First-principles data

When Zr3Sc (space group P4/mmm, tetragonal) is calculated with hybrid DFT (HSE06), the lowest zone-centre optic mode frequency (negative when imaginary) is 95.88 cm^-1.
We ran revPBE0 on CdB2GeO6 (space group R-3, rhombohedral) and found that its computed direct band gap is 6.434 eV, its polycrystalline shear modulus in the Voigt-Reuss-Hill approximation is 71.01 GPa, its aggregate Young's modulus Y (VRH) is 184.6 GPa, its single-crystal elastic constant C11 is 352.3 GPa, its single-crystal elastic constant C12 is 120.8 GPa and its single-crystal elastic constant C13 is 88.35 GPa.
We ran PET-OMAD-S (machine-learned potential) on ZrSe (space group P4/nmm) and found that its polycrystalline shear modulus in the Voigt-Reuss-Hill approximation is 41.66 GPa, its aggregate Young's modulus Y (VRH) is 105.9 GPa, its single-crystal elastic constant C11 is 163.1 GPa, its single-crystal elastic constant C12 is 112.0 GPa, its single-crystal elastic constant C13 is 53.51 GPa and its single-crystal elastic constant C33 is 63.59 GPa.
We ran MS0 on Sc6Mg2BO (space group Fm-3m, cubic) and found that its enthalpy of formation is -0.74 eV/atom.